Crystal & Space group & Theory & Remark & Energy of mixing from YTaO4 and YNbO4 in the C2/c structure [meV/atom] \\
\hline
Y$_{2}$TaNbO$_{8}$ & C2, no. 5 & hybrid DFT (HSE06) & doubtful: it includes the strain energy of another functional's geometry & 0.272 \\